Calculated properties

r2SCAN run on Si substituting for Ru at the Σ7 (321)[-111] symmetric tilt grain boundary in CsCl-type RuAl, replacing ruthenium 1.5 Å from the grain-boundary plane, one solute atom for every 1.00 nm² (remark: not checked against measurements; the solute relaxes over 1 Å off that site) finished: segregation energy from a substitutional site in bulk RuAl (negative if bound) = -0.50 eV